First-principles data

Calculations on an N dangling bond (backed by three Ga) with Se in place of the N near the interface of Al2O3 on GaN(0001) (1.3 Å from the Al2O3/N-face GaN(000-1) interface (interface 2), on the GaN side) with HSE06 hybrid DFT (remark: one site in one model; shallow levels aren't counted) yield a q (E_VBM ≤ E_F ≤ E_CBM, GaN) of 0.00 e.